With r2SCAN+rVV10, we obtain for P2Se7 (P-1) a linear pressure coefficient of Eg of -208 meV/GPa, a theoretical V(dE_g/dV) of 2.66 eV, a theoretical slope of the minimum direct gap vs. ln(V/V0) of 2.63 eV and a B of 12.8 GPa.
Calculations on VO2F (No. 9) with DFT (r2SCAN) yield a linear pressure coefficient of Eg of 35.5 meV/GPa, a theoretical V(dE_g/dV) of -0.84 eV, a theoretical slope of the minimum direct gap vs. ln(V/V0) of -1.40 eV and a B of 23.6 GPa.
Calculations on TiGaBa2Te5 (No. 36) with r2SCAN+rVV10 yield a linear pressure coefficient of Eg of -28.2 meV/GPa, a theoretical V(dE_g/dV) of 0.92 eV, a theoretical slope of the minimum direct gap vs. ln(V/V0) of 0.87 eV, a volume dependence of the magnetic moment, ∂ln m/∂ln V of 0.21 and a B of 32.7 GPa.
With r2SCAN+rVV10, we obtain for ZnMgSe2 (No. 31) a linear pressure coefficient of Eg of 74.4 meV/GPa, a theoretical V(dE_g/dV) of -4.35 eV, a theoretical slope of the minimum direct gap vs. ln(V/V0) of -4.35 eV and a B of 58.5 GPa.